rev-vdW-DF2 with HSE06 band edges gives Hf on Nb's site in ferroelectric LiNbO3 [R3c] (with the pure elements as reservoirs) (remark: not checked against measurements) a ΔH_f (E_F = E_VBM + E_g/2) of -0.72 eV and a defect charge state q (E_F at midgap) of -1 e.
B3LYP-D4/C-PCM with no outer waters gives aqueous [MoO2F(OH)3]³⁻ (distorted octahedral, doublet) a bond length r(O-H) at the H bearing the most positive charge of 0.968 Å, a zero-point energy of 115.8 kJ mol⁻¹ and a CN_Mo of 6.
DFT-r2SCAN gives a Ga atom (bonded to 5 O; 3.16 Å from the defect) at interstitial H (charge +1; as a hydroxyl; nearest metals Ga at 2.4 Å, Ga at 2.4 Å, In at 2.9 Å, In at 3.1 Å and Ga at 3.1 Å) in In-Ga-Zn oxide (amorphous, 2:2:1 metal atomic ratio) (remark: such values missed their lab check; a learned potential made the glass) a gallium-71 quadrupolar coupling C_Q of 8.9 MHz and a quadrupolar asymmetry parameter η_Q of 0.27.
dielectric-dependent range-separated hybrid r²SCAN gives V_MoV_Te vacancy complex on adjacent sites in freestanding monolayer 2H-MoTe2 (remark: such values missed their lab check) a donor level (+1/0) above E_v of 0.30 eV, a donor ionization energy (+1/0) of 1.61 eV, a CTL (+1/0) w.r.t. vacuum of -5.10 eV, an acceptor ionization energy (0/−1) of 1.00 eV, an acceptor level (0/−1) below E_c of 0.91 eV and a CTL (0/-1) w.r.t. vacuum of -4.40 eV.
CCSD(T)//PBE0-D3(BJ) predicts that the gas-phase reaction ZnHF → Zn + HF (remark: not checked against measurements) has a molar enthalpy of reaction, Δ_rH_m, at 298 K of 64.9 kJ mol⁻¹.
DFT-r2SCAN gives polar orthorhombic (space group No. 29) ZrO2 co-substituted with Ga (6.25% of cation sites) and Sc (6.25% of cation sites) plus compensating O-site vacancies (3.12% of O sites) (stress-free boundary conditions, one quasirandom Zr28Ga2Sc2O62 simulation cell, whole-cell polarization switching that swaps polar and spacer layers) (remark: not checked against measurements; the polar phase is strongly distorted) a barrier height for polarization switching of 45.4 meV per formula unit, a ΔE between final and initial polarization states, E_final − E_initial, with dopants kept on their original sites of 44.3 meV per formula unit and a P_s = ΔP/2 along the c axis of 34.9 μC/cm².
rev-vdW-DF2 predicts that Zn substituting for one Ru atom 3.9 Å beneath the stepped Ru(10-15) surface (remark: this method missed its lab check on pure metals) has an energy to replace one ruthenium atom with zinc using the elemental solids as reservoirs of 0.43 eV.
RPBE//r²SCAN+rVV10 gives the reaction Al* + 3 F* + HCOOH(g) → Al vacancy + AlF2(HCOO)(g) + HF(g) at a top Al atom (originally bonded to 3 O and 3 F) on fluorinated α-Al2O3(0001), with 15.3 F per nm² (1.37 nm² cell) (remark: r2SCAN+rVV10 missed its lab check on which materials etch) an overall ΔE per removed atom of 2.28 eV.